β-NaFeO2-type ZnGeN2 by revPBE0 -> computed band gap 3.99 eV; vs experiment: band gap = 3.4 eV (vapor-liquid-solid grown, photoluminescence)
CaAuO2 in C2/m by DSH -> computed band gap 2.51 eV